Calculated properties

crystal	system	functional	remark	result
the gas-phase reaction SiCl2(C2H4) → SiCl2 + C2H4	-	a collision-limit estimate on PBE0-D3(BJ)	not checked against measurements	log10 of an upper bound on the high-pressure rate constant in s⁻¹ at 200 °C 5.7; log10 of an upper bound on the high-pressure rate constant in s⁻¹ at 300 °C 7.9; log10 of an upper bound on the high-pressure rate constant in s⁻¹ at 400 °C 9.4
HCOOH* → HCO* + OH* on Mo(110) precovered with 10.7 F atoms/nm²	lateral cell area: 1.12 nm²	rev-vdW-DF2	this method missed its lab check on clean surfaces' barriers; the layer rearranges into a higher form than its reference, and a lower one may exist; the layer has a lower arrangement that the search missed; the barrier may be too high, as the path starts above the reactants' lowest state	activation energy from the adsorbed reactant 0.52 eV; activation barrier for the back reaction starting from separately adsorbed products 2.06 eV
wet-etch step in which aqueous HF2⁻ breaks the Y-O bond of the Y2O3 cluster model YF2(H2O)-OY(OH)2(H2O)	3 additional explicit waters, etchant concentration 1 mol/L, via initial coordination of the entering group to the metal	LC-ωPBE-D3(BJ)/SMD//B3LYP-D4	this method missed its lab check; the change with temperature is unreliable; rough, as its top isn't a saddle; the metal has fewer neighbors than in many solids, so may react far more easily than its film; the metal may hold too few waters; ωB97M-V's barriers on metals are below measured ones; forms with a further bridge, which can be much lower, were left out	log10 of the Eyring rate constant per bond (s⁻¹) at 80 °C and 1 M etchant 7.5
the reaction CH2C(CH2)CH2O* → tmm* + O* on Ru(10-15)	tmm: trimethylenemethane	r²SCAN+rVV10//rev-vdW-DF2	not checked against measurements	reaction energy with each species adsorbed separately -1.25 eV
amorphous HfO2 with 6.7×10¹⁴ OH/cm²	inhibitor layer of trimethoxy(propyl)silane (bound by Si(nPr)(OMe)3 + H* → SiC5H13O2* + CH4O), slab cell with a surface area of 1.19 nm²	r²SCAN+rVV10	this method missed its lab check on layers' densities and losses; one patch of a glass that a learned potential made	differential reaction energy per molecule between coverages of 0 and 0.8 nm⁻² -0.99 eV; differential reaction energy per molecule between coverages of 0.8 and 1.7 nm⁻² -1.10 eV; differential reaction energy per molecule between coverages of 1.7 and 2.5 nm⁻² -0.51 eV; differential reaction energy per molecule between coverages of 2.5 and 3.3 nm⁻² 0.34 eV
an isolated pair of neutral Cl and Ir atoms	lowest electronic state found, positive if the Ir end is positive	scalar-relativistic r²SCAN	-	electric dipole moment at an internuclear distance of 1.3 Å 0.76 D; electric dipole moment at an internuclear distance of 1.4 Å 0.72 D; electric dipole moment at an internuclear distance of 1.5 Å 0.65 D; electric dipole moment at an internuclear distance of 1.6 Å 0.63 D; electric dipole moment at an internuclear distance of 1.8 Å 0.90 D; electric dipole moment at an internuclear distance of 2 Å 1.96 D
dissociative attachment process e + WHF5 → F + WHF4⁻ in the gas phase	-	CCSD(T)//ωB97X-D3(BJ)	not checked against measurements	Eth (thermochemical, 0 K) 1.87 eV
CH3C(C)CH/NiAl(110) with mixed Al/Ni termination	-	rev-vdW-DF2	-	nearest surface Ni distance from adsorbate C 1.90 angstrom; nearest surface Al distance from adsorbate C 1.94 angstrom; longest intra-adsorbate C-C bond length 1.50 angstrom; carbon–hydrogen bond length in the adsorbate 1.10 angstrom